First-principles data

formula, symmetry, system, theory, remark, lowest stable defect charge state [e]
hexagonal boron nitride, -, As_i defect, r2SCAN+rVV10 with HSE06 band edges, a lower state may be missing; a further charge may be stable, -3
wurtzite beryllia, P63mc, beryllium-site silver, r2SCAN with HSE06 band edges, a further charge may be stable; this method missed its lab check, -3
ZrSiO4, I41/amd, B on Si's site, DD-RSH-CAM, a further charge may be stable; this method missed its lab check, -1
PZT 50/50 (Pb2ZrTiO6), R3m, Ru_Zr defect, r2SCAN with HSE06 band edges, a charge may not be stable; the carriers may be the host's own, -4
2H-molybdenum disulfide, -, As_Mo defect, DD-RSH-CAM, this method missed its lab check, -1
Mg3CdTe4, P-43m, "Cr_Mg defect, alloy with an ordered atomic arrangement", DD-RSH-CAM, this method missed its lab check, -1
Al2SbAs, P-4m2, "H on As's site, an ordered alloy", r2SCAN+rVV10 with HSE06 band edges, a charge may not be stable, -1
alpha-germanium telluride, R3m, Al_i defect, hybrid DFT (HSE06), a lower state may be missing; the guest may have taken a host atom's site; this method missed its lab check, -1
luzonite Ga3AlAs4, -, "Au_Al defect, alloy with an ordered atomic arrangement", DD-RSH-CAM, -, -2
CuAu-ordered GaAlAs2, -, "Ni_Al defect, alloy with an ordered atomic arrangement", hybrid DFT (HSE06), a charge may not be stable; this method missed its lab check, -2
galena (PbS), Fm-3m, Mo on Pb's site, r2SCAN+rVV10 with HSE06 band edges, a further charge may be stable; this method missed its lab check, 0.00
cubic scandia, Ia-3, "scandium-site sodium, on the 8a site with 6 O neighbours at a mean 2.12 Å", DD-RSH-CAM, a further charge may be stable, -2
orthorhombic lead zirconate, -, Ru_i defect, hybrid DFT (HSE06), a lower state may be missing; a charge may not be stable; a further charge may be stable; this method missed its lab check, -4
wurtzite AlN, P63mc, interstitial Ta, hybrid DFT (HSE06), a lower state may be missing; a charge may not be stable; this method missed its lab check, -2
Al4Sb3As, P-43m, "Zn_i defect, alloy with an ordered atomic arrangement", DD-RSH-CAM, a further charge may be stable; a lower state may be missing; this method missed its lab check, 0.00
InAlP2, P-4m2, interstitial B, hybrid DFT (HSE06), a charge may not be stable; a lower state may be missing; this method missed its lab check, -2
MgZnO2, Pmc2_1, "Ir_Zn defect, alloy with an ordered atomic arrangement", hybrid DFT (HSE06), a further charge may be stable; a charge may not be stable, -1
bixbyite indium oxide, -, "Sr_In defect, at the 8a Wyckoff position with 6 O nearest neighbours, average distance 2.18 Å", hybrid DFT (HSE06), a further charge may be stable; not checked against measurements, -1
α-Si3N4, P31c, interstitial Al, r2SCAN with HSE06 band edges, a lower state may be missing; a charge may not be stable; the carriers may be the host's own, -5
alpha-germanium selenide, -, Pd_i defect, hybrid DFT (HSE06), a lower state may be missing; a further charge may be stable; this method missed its lab check, 0.00
Ge4SeS3, P-1, "Mo_Ge defect, ordered alloy, Wyckoff position 2i, coordinated by 3 S at an average distance of 2.44 Å", DD-RSH-CAM, a charge may not be stable, -2
ScAl7N8, Cm, "Nb_Al defect, chemically ordered alloy, 2a site, 4 N neighbors, mean bond length 1.91 Å", r2SCAN with HSE06 band edges, a charge may not be stable, -2
aluminum antimonide (AlSb), -, B_i defect, DD-RSH-CAM, a charge may not be stable; a lower state may be missing; a further charge may be stable; this method missed its lab check, -2
GaAl3P4, P-43m, "Sn on P's site, an ordered alloy", DD-RSH-CAM, this method missed its lab check, -1